Calculated properties

When La3Pd4Hg4 in Immm is calculated with PBEsol, the average DOS within approximately ±0.4 eV of the Fermi level is 0.544 states/eV per atom, the G_H is 19.50 GPa, the Young's modulus (Voigt–Reuss–Hill average) is 54.64 GPa, the polycrystalline Poisson's ratio ν (Hill average) is 0.401, the speed of sound (longitudinal, polycrystalline) is 3.268 km s⁻¹ and the v_t (polycrystal) is 1.328 km s⁻¹.
We ran PBEsol on Cs₂Sb₂TeSe₃ in P1, #1 and found that its ΔE_f is -0.6 eV per atom.